| Formula | System | Theory | Remark | E$_{TS}$(covered) − E$_{TS}$(clean), both relative to the gas phase [eV] |
|---|---|---|---|---|
| the reaction CH3CH(CH3)OH* → CH3C(CH3)OH* + H* on Ru(0001) precovered with 2.9 tmm per nm² | 1.02 nm² cell, tmm: trimethylenemethane | rev-vdW-DF2 | this method missed its lab check on clean surfaces' barriers; it binds differently on the clean surface | 1.14 |